First-principles data

| compound | system | functional | remark | result |
|---|---|---|---|---|
| dissociation of adsorbed BH2OC(CH3)(CHC(CH3)(O)) into adsorbed BHOC(CH3)(CHC(CH3)(O)) and an adsorbed H atom on the (111) surface of Cu | - | harmonic transition-state theory on optB88-vdW//rev-vdW-DF2 | the same calculation in rev-vdW-DF2 missed its lab check on barriers | log10 k_fwd (s⁻¹) at 200 °C 6.9; log10 k_fwd (s⁻¹) at 300 °C 8.0; log10 k_fwd (s⁻¹) at 400 °C 8.8; 300 °C reverse rate constant per site at unit coverages, log10(k/s⁻¹) 10.0; base-10 logarithm of the reactive sticking coefficient at 300 °C -7.4 |
| amorphous SiO2 with 4.1 OH per nm² | band of the O-H stretch of hydrogen-bonded OH bonded to Si (the higher in wavenumber of 2 such; one mode per cell) at the reacting site before the step O-H* + O-SiCl3* → (O)2SiCl2* + HCl (earlier: SiCl4 binds at O-H and loses Cl as HCl), 1.5 nm² cell | rev-vdW-DF2 | one small patch, and a learned potential made the glass | average length of the bonds undergoing the stretching vibration 0.977 Å |